DFT results

wurtzite AlN (P63mc), S on N's site next to Si on Al's site, charge +1, spin 1/2, about Cs symmetry, nucleus: Al with 4 N at 1.88 to 1.94 Å, 2.65 Å from the atom with the most spin, mean of 2 alike | r2SCAN on HSE06 geometries | aluminum-27 nuclear quadrupole coupling eQV_zz/h 3.42 MHz | Voronoi atomic spin population ρ 0.073 electrons
alpha-aluminum oxide (R-3c, No. 167), V_O-Hf_Al complex, charge -2, spin 1/2, about C1 symmetry, nucleus: Al with 6 O at 1.79 to 2.00 Å, 3.0 Å from the atom with the most spin | PBEsol on HSE06 geometries (remark: the sign means little, as η is near 1) | aluminum-27 nuclear quadrupole coupling eQV_zz/h -3.96 MHz